First-principles data

Task: estimate the PBE+D3(BJ) result for Ta2Se3S2 [C2/m] (remark: doubtful: the cell and its end members may not have kept one structure).
Answer: energy of mixing from Ta2S5 and Ta2Se5 in the C2/m structure 10.41 meV/atom